Computed values

| crystal | case | theory | remark | result |
|---|---|---|---|---|
| amorphous InGaZnO_x (In/Ga/Zn molar ratio 4/1/1) | O atom (neighbours Ga at 1.86 Å (which has 4 O), Ga at 1.99 Å (4 O), In at 2.05 Å (4 O); 2.4 Å from the defect) at an O vacancy holding two H (charge 0; as two H on metals; the missing O was bonded to 3 In and 1 Ga; nearest metals In at 2.2 Å, In at 2.2 Å, In at 2.2 Å, Ga at 2.3 Å and In at 3.1 Å) | LAK on r2SCAN geometries | such values missed their lab check; a learned potential made the glass | ¹⁷O quadrupole coupling C_Q (eQV_zz/h) 4.02 MHz; electric field gradient asymmetry parameter 0.29 |
| InGaZnO4 (amorphous, low density, 5.24 g/cm³) | O atom (bonded to 1 In, 1 Ga and 2 Zn at 1.85 to 2.51 Å), defect-free, melt-quenched sample 6 | LAK on r2SCAN geometries | such values missed their lab check; a learned potential made the glass | ¹⁷O quadrupole coupling C_Q (eQV_zz/h) 1.44 MHz |
| amorphous InGaZnO_x (In/Ga/Zn molar ratio 2/1/1) | O atom (bonded to 3 In and 1 Zn; 3.50 Å from the defect) (the lower in coupling of 2 such) at an O vacancy (charge 0; the missing O was bonded to 2 In and 1 Ga; nearest metals Ga at 1.6 Å, In at 1.7 Å, In at 2.2 Å, Zn at 3.8 Å and In at 3.9 Å) | r2SCAN meta-GGA | such values missed their lab check; a learned potential made the glass | ¹⁷O quadrupole coupling C_Q (eQV_zz/h) 2.14 MHz; electric field gradient asymmetry parameter 0.43 |
| a-InGaO (In:Ga = 3:1) | O atom (bonded to 1 In and 2 Ga; 3.18 Å from the defect) at an O vacancy holding one H (charge +1; as H on metal; the missing O was bonded to 3 In and 1 Ga; nearest metals In at 2.1 Å, In at 2.4 Å, In at 2.5 Å, Ga at 3.2 Å and Ga at 3.4 Å) | HSE06 on r2SCAN geometries | such values missed their lab check; a learned potential made the glass; includes a lasting rearrangement of the glass | ¹⁷O quadrupole coupling C_Q (eQV_zz/h) 5.88 MHz |